First-principles data

Calculations on the Mo/TiN/Mo via interface, bcc (110) on both sides, with ≈15 Å of melt-quenched TiN (energetically most favorable of 3 small supercell samples, bottom-to-top layer order, in-plane alignment with close-packed rows parallel) with RPBE (remark: the same calculation in r2SCAN missed its lab check; a learned potential made the glass) yield a rigid work of separation (at the weakest rigid cut) of 3.75 J/m², a relaxed work of separation (at the weakest rigid cut) of 2.78 J/m², a rigid work of separation (between the lower Mo and the TiN) of 3.84 J/m² and a rigid work of separation (between the TiN and the upper Mo) of 4.91 J/m².

Calculations on the C54 TiSi2(001) / about 5 Å of melt-quenched TaN / C54 TiSi2(001) junction (mean of 3 small samples, listed from the bottom up, close-packed rows parallel, with a the shortest axis and c the longest) with r²SCAN (remark: this method missed its lab check; a learned potential made the glass; the film is partly ordered; the film has reacted with the leads) yield a rigid work of separation (at the weakest rigid cut) of 3.72 J/m².